diamond cubic Si (Fd-3m), Ge on Si's site next to interstitial H, charge -1, C3v symmetry, local vibrational mode: the highest of 2, mainly a stretch of Si-H | RPBE at r2SCAN's lattice (remark: rough, as the stretch pulls hard on its neighbours) | harmonic vibrational frequency (64-site supercell, single k-point): 1260 cm^-1
OH-terminated α-cristobalite SiO2(101) with 4.9 single Si-OH groups per nm², band of the twist of NH2 bonded to Hf and N (mixed with the rock of NH2 bonded to Hf and N; bend of NH bonded to Hf and N; one mode per cell) at the reacting site after the step O-HfCl3* + N2H4 → O-HfCl2(NHNH2)* + HCl (earlier: HfCl4 binds at O-H and loses Cl as HCl), cell area 1.6 nm² | r2SCAN+rVV10 (remark: such values missed their lab check in r2SCAN+rVV10; the product may have lower forms) | band position (harmonic approximation): 1197 cm^-1 | harmonic wavenumber after deuteration (H → D): 888 cm^-1